Crystal	Space group	Case	Theory	Electron affinity [eV]
Pb3SSe2(010)	C2/c	12.8 Å thin film	r²SCAN+rVV10	3.51